{"compound": "La2MgRh4Bi3", "space_group": "P-4m2, No. 115", "method": "DFT (r2SCAN)", "mean atomic volume [Å^3/atom]": 23}
{"compound": "Ti2Ta", "space_group": "P6/mmm", "method": "DFT (r2SCAN)", "ε_1 at 633 nm": 2.2, "imaginary permittivity ε″ at 633 nm": 34}
{"compound": "Ag2ScSn3Te6", "space_group": "C2/m, No. 12", "method": "r2SCAN+rVV10", "mean atomic volume [Å^3/atom]": 28}
{"compound": "Ti4AuC2S", "space_group": "P-6m2, No. 187", "method": "DFT (r2SCAN)", "intensity reflection coefficient at 450 nm [%]": 45, "intensity reflection coefficient at 550 nm [%]": 45, "intensity reflection coefficient at 633 nm [%]": 52, "intensity reflection coefficient at 650 nm [%]": 53}
{"compound": "Au7Al3", "space_group": "P63mc", "method": "DFT (r2SCAN)", "enthalpy of formation [eV/atom]": -0.3}
{"compound": "beta-Ti(H2PO4)(PO4)", "method": "r2SCAN+rVV10", "H–O nearest-neighbor distance [Å]": 0.98, "P–O nearest-neighbor distance [Å]": 1.50, "Ti–O nearest-neighbor distance [Å]": 1.89}
{"compound": "Fe3TiV2(PO4)6", "space_group": "P1, No. 1", "method": "hybrid DFT (HSE06)", "computed energy gap [eV]": 1.2}
{"compound": "Pd2PtGe", "space_group": "P4/mmm, No. 123", "method": "DFT (r2SCAN)", "4p-projected electron count per Ge site in the occupied bands": 2.5, "occupied Ge 4p band centre relative to E_F [eV]": -5.00}
{"compound": "BiSe2Br4", "space_group": "P-1, No. 2", "method": "r2SCAN+rVV10", "computed smallest direct band-gap energy E_g,dir [eV]": 0.90, "computed electronic band gap E_g with SOC included [eV]": 0.76}
{"compound": "Ti2AgZn", "space_group": "P4/mmm", "method": "DFT (r2SCAN)", "shear modulus μ [GPa]": 60.1, "Young modulus [GPa]": 154, "Poisson ratio": 0.28, "mass density [g/cm³]": 6.88, "hydrostatic bulk modulus [GPa]": 116, "universal elastic anisotropy (A_U)": 0.87}
{"compound": "Ta2B", "space_group": "I4/mcm, No. 140", "method": "DFT (r2SCAN)", "intensity reflection coefficient at 450 nm [%]": 52, "intensity reflection coefficient at 550 nm [%]": 50, "intensity reflection coefficient at 633 nm [%]": 53, "intensity reflection coefficient at 650 nm [%]": 54}
{"compound": "Y3RhIr2Zn3", "space_group": "P-62m, No. 189", "method": "DFT (r2SCAN)", "shear modulus μ [GPa]": 39.8, "Young modulus [GPa]": 107, "Poisson ratio": 0.35, "mass density [g/cm³]": 9.32, "hydrostatic bulk modulus [GPa]": 118, "universal elastic anisotropy (A_U)": 0.47}
{"compound": "BaSr2Al2Sn2", "space_group": "Immm, No. 71", "method": "DFT (r2SCAN)", "DOS at the Fermi level [per eV per atom]": 0.30}
{"compound": "Cs2KCrBr6", "space_group": "Fm-3m", "method": "r2SCAN+U+rVV10", "energy above the ground-state hull [meV per atom]": 20, "mass density [g/cm³]": 4.03}
{"compound": "LaMgAg4In2", "space_group": "R-3m, No. 166", "method": "DFT (r2SCAN)", "width of the photon-energy range with hyperbolic dispersion [eV]": 0.00, "⟨ε_2^inter⟩ (800–2500 nm)": 40}
{"compound": "Ba2Ag5AmS6", "space_group": "C2/m, No. 12", "method": "DFT (r2SCAN)", "V_zz(Ba) [×10²¹ V/m²]": 2.49, "asymmetry parameter η of the Ba EFG tensor": 0.08, "magnitude of C_Q(Ba) [MHz]": 14.2, "highest NQR transition frequency for Ba [MHz]": 7.11}
{"compound": "La3Rh2Pd2Ge4", "space_group": "Immm, No. 71", "method": "DFT (r2SCAN)", "DOS at the Fermi level [per eV per atom]": 0.60}
{"compound": "BiNi2BP2O10", "space_group": "P21/m", "method": "r2SCAN+U shifted to the HSE06 gap", "refractive index extrapolated to infinite wavelength": 1.84, "optical dielectric constant": 3.38, "optical constant n at 589 nm": 1.86, "double refraction at long wavelengths": 0.020, "birefringence at 589 nm": 0.023, "ν_d": 50}
{"compound": "Sr2CdZrS5", "space_group": "Cmc2_1, No. 36", "method": "DFT (r2SCAN)", "energy above the ground-state hull [meV per atom]": 39, "cohesive energy per atom [eV/atom]": 4.64, "mass density [g/cm³]": 4.13}
{"compound": "SrLa4Al4TiO15", "space_group": "Cmmm", "method": "DFT (r2SCAN)", "5d-projected electron count per La site in the occupied bands": 1.1, "lanthanum 5d band centre (filled states only, valence band top at zero) [eV]": -2.66, "4f-projected electron count per La site in the occupied bands": 0.2, "lanthanum 4f band centre (filled states only, valence band top at zero) [eV]": -1.63, "3p-projected electron count per Al site in the occupied bands": 0.6, "aluminum 3p band centre (filled states only, valence band top at zero) [eV]": -3.91}
{"compound": "BaLaAu2Sb2", "space_group": "P6_3/mmc, No. 194", "method": "r2SCAN+rVV10", "mean Ba Bader volume [Å³]": 28.7, "mean La Bader volume [Å³]": 21.7, "mean Au Bader volume [Å³]": 27.8, "mean Sb Bader volume [Å³]": 33.0}
{"compound": "BaMnCuAs2", "space_group": "I-4m2, No. 119", "method": "DFT (r2SCAN)", "remark": "metallic, and in good metals electrons carry most of the heat", "electronic thermal conductivity at 300 K from the Wiedemann–Franz law (PBEsol) [W/(m K)]": 17, "B/G ratio": 1.91, "longitudinal sound velocity [km s⁻¹]": 4.02, "transverse wave speed c_T [km s⁻¹]": 2.23, "average sound velocity [km s⁻¹]": 2.48, "Θ_D [K]": 263, "amorphous limit of the lattice thermal conductivity [W/(m K)]": 0.60}
{"compound": "Na2Cd(SO4)2·2H2O", "space_group": "P2_1/c, No. 14", "method": "DFT (r2SCAN)", "4d-projected electron count per Cd site in the occupied bands": 10, "cadmium 4d band centre (filled states only, valence band top at zero) [eV]": -5.97, "1s-projected electron count per H site in the occupied bands": 0.4, "hydrogen 1s band centre (filled states only, valence band top at zero) [eV]": -7.18, "3p-projected electron count per S site in the occupied bands": 1.2, "sulfur 3p band centre (filled states only, valence band top at zero) [eV]": -5.93}
{"compound": "Zr3CoIr", "space_group": "C2/m, No. 12", "method": "DFT (r2SCAN)", "paramagnetic Curie–Weiss temperature [K]": 90}
{"compound": "ordered Ga0.25Al0.75As", "space_group": "P-43m, No. 215", "method": "DFT (r2SCAN)", "4s-projected electron count per Ga site in the occupied bands": 1.1, "gallium 4s band centre (filled states only, valence band top at zero) [eV]": -6.67, "4p-projected electron count per Ga site in the occupied bands": 1.8, "3p-projected electron count per Al site in the occupied bands": 1.7, "4s-projected electron count per As site in the occupied bands": 1.4, "arsenic 4s band centre (filled states only, valence band top at zero) [eV]": -10.78}
{"compound": "Ca3LaP3", "space_group": "P213", "method": "r2SCAN shifted to the HSE06 gap", "direct optical absorption coefficient α at λ = 589 nm [per μm]": 5.9, "photovoltaic efficiency limit of a 0.5 μm film from direct optical transitions [%]": 24.4}
{"compound": "Li4Pt3Si", "space_group": "R32, No. 155", "method": "DFT (r2SCAN)", "CIE L*": 76, "CIE 1976 a* coordinate": -1, "CIELAB b* (+ yellow, − blue)": 1, "metric chroma C*_ab": 2}
{"compound": "Rb2CO3", "space_group": "P21/c", "experiment": "density = 3.47 g/cm³", "method": "DFT (r2SCAN)", "energy above the ground-state hull [meV per atom]": 0.0, "cohesive energy per atom [eV/atom]": 4.82, "mass density [g/cm³]": 3.56}
{"compound": "Cd3Te2S", "space_group": "P3m1", "method": "GW (G₀W₀@r2SCAN)", "computed smallest direct band-gap energy E_g,dir [eV]": 1.23, "quasiparticle weight at the valence band maximum": 0.77, "quasiparticle residue at the bottom of the conduction band": 0.79, "computed electronic band gap E_g with SOC included [eV]": 0.97, "computed minimum direct band gap with spin-orbit coupling [eV]": 0.97}
{"compound": "SmNi4Sn2", "space_group": "I4/mcm, No. 140", "method": "DFT (r2SCAN)", "5d-projected electron count per Sm site in the occupied bands": 2.3, "occupied Sm 5d band centre relative to E_F [eV]": -2.54, "3d-projected electron count per Ni site in the occupied bands": 8.9, "occupied Ni 3d band centre relative to E_F [eV]": -1.79, "5s-projected electron count per Sn site in the occupied bands": 1.4, "occupied Sn 5s band centre relative to E_F [eV]": -8.34}
{"compound": "Mg2Ru5AlP2", "space_group": "P4/mbm, No. 127", "method": "DFT (r2SCAN)", "mean atomic volume [Å^3/atom]": 14}
{"compound": "ordered W0.5Mo0.5TeSe", "space_group": "P-6m2, No. 187", "method": "r2SCAN+rVV10", "computed smallest direct band-gap energy E_g,dir [eV]": 0.39, "computed electronic band gap E_g with SOC included [eV]": 0.15}